compound & symmetry & system & theory & remark & result \\
\hline
ScGe$_{2}$InTe$_{5}$ & P3m1 & - & r2SCAN+rVV10 & doubtful: the average over energy may be far from the value at the Fermi level itself, and can even change the other way & electronic DOS in a window of about ±0.4 eV centered on the Fermi energy 0.323 states/eV per atom \\
TiRhCu$_{2}$Al$_{8}$ & P422 & neutral Cu vacancy (VCu) (site 1 of 2), supercell of 24 atoms & DFT (PBE) & - & electronic DOS in a window of about ±0.4 eV centered on the Fermi energy 0.503 states/eV per atom \\
BaSrNb$_{2}$O$_{6}$ & P4/mmm & neutral interstitial Sr ($\mathrm{Sr_{i}}$), supercell of 30 atoms & DFT (PBE) & - & maximum host-atom displacement 0.691 angstrom \\
MgCdHgTe3 & P3m1 & Sb substituting for Te (next to 4 Mg), 1 in 24 & DFT (PBEsol) & - & unit-cell edge length a 4.571 angstrom; c-axis lattice parameter 22.57 angstrom; average distance from the dopant site to its 4 nearest neighbors 2.756 angstrom; change in average atomic volume -0.036 % \\